{"compound": "CH3N(ads) → CH3(ads) + N(ads) on Si-terminated tetragonal WSi2(112)", "method": "rev-vdW-DF2", "remark": "not checked against measurements", "reaction energy with each species adsorbed separately [eV]": -0.79}
{"compound": "Co atom inserted into amorphous GeSe2", "system": "charge 0, mean over cells", "method": "DFT (r2SCAN)", "remark": "not checked against measurements; a learned potential made the glass; charge or spin leaves the guest in some cells; the guest binds to a flaw of the glass in some cells; an electronic state is unsure", "energy barrier to migrate 10 Å from the most stable site [eV]": 1.70}
{"compound": "copper dialuminide (CuAl2)", "space_group": "I4/mcm", "system": "Rh-for-Cu substitution (Rh(Cu))", "method": "LAK + defect scattering theory", "remark": "not checked against measurements", "orientationally averaged specific residual resistivity (dilute limit) [μΩ cm per at.%]": 3.70}
{"compound": "the reaction RuCp2* + O* → Ru(cyclo[CCHCHCHCH])(Cp)* + OH* on Ru(0001)", "method": "RPBE//rev-vdW-DF2", "activation barrier with respect to the separately adsorbed reactants [eV]": 0.81}